Calculated properties

formula & space group & case & method & remark & result \\
\hline
ZrMoGe & Pnma, orthorhombic & (001)-oriented surface, 12.4 Å thin film & r²SCAN+SOC & - & work function Φ 4.17 eV \\
YPdNiIn & F-43m, cubic & (110)-oriented surface, 9.3 Å thin film & MACE-MPA-0 (machine-learned potential) & - & E_surf 0.86 J/m^2 \\
SrMg2Y & P4/mmm & (110) surface, 5.6 Å film & PBEsol & - & E_surf 0.74 J/m^2 \\
AlVO4 (aluminium orthovanadate) & P2/c, monoclinic & Mg_{Al}, 1 out of 4 & LDA & - & total spin moment per cell 1 Bohr magnetons; largest single-site spin moment (m_max) 0.457 Bohr magnetons \\
BeZnI4 & I222, orthorhombic & Cu_{Zn}, 1 out of 8 & DD-RSH-CAM & doubtful & theoretical largest energy gap near the Fermi level 4.756 eV \\
Al3B2As5 & I-4m2, tetragonal & neutral Va_{Al} (site 1 of 2), 50 atoms/cell & LDA & doubtful & total spin moment per cell 0.000 Bohr magnetons; largest single-site spin moment (m_max) 0.000 Bohr magnetons \\
Mn2Pd3Ag6 & C2/m, monoclinic & - & r2SCAN & - & volume 16.2 Å³ per atom \\
LaAg2SnGe & I4mm, tetragonal & (100)-oriented surface, 4.4 Å thin film & r2SCAN & - & average nearest-neighbor distance ⟨d_NN⟩ 2.743 Å; vertical distance between the film's topmost and bottommost nuclei 3.397 Å; minimum distance between any two atoms 2.586 Å \\
Ga2GeTe & I-42d, tetragonal & (110)-oriented surface, 16.8 Å thin film & vdW-DF2 & doubtful: it includes the strain energy of another functional's geometry & E_surf 0.43 J/m^2 \\
In6Ga12As3Bi2Sb13 & P3, trigonal & pair in the far arrangement & HSE06 & - & theoretical highest occupied to lowest unoccupied eigenvalue gap 0.021 eV \\
SnSi6C & P3m1, trigonal & - & WC & doubtful: the k-mesh, or the interpolation on it, may be too coarse & DOS near E_F (about ±0.4 eV) 0.157 states/eV per atom \\
CuSbF6 & P-31c & Ag substituting for Cu, 1 in 6 & r2SCAN & - & DOS near E_F (about ±0.4 eV) 0.477 states/eV per atom \\
TaCo2 & Fd-3m & - & MGGAC & - & largest single-site spin moment (m_max) 1.461 Bohr magnetons \\
alpha-Sn & Fd-3m & Mo substituting for Sn, 1 in 32 & HSE06 & doubtful: it includes the strain energy of another functional's geometry & substitution energy E_sub 3.23 eV \\
Cu5Sb & C2/m, monoclinic & (010)-oriented surface, 5.6 Å thin film & EV93 & - & work function Φ 3.97 eV \\
Sc2O2ClBr & - & freestanding sheet & BLYP & doubtful & ionization potential 7.19 eV \\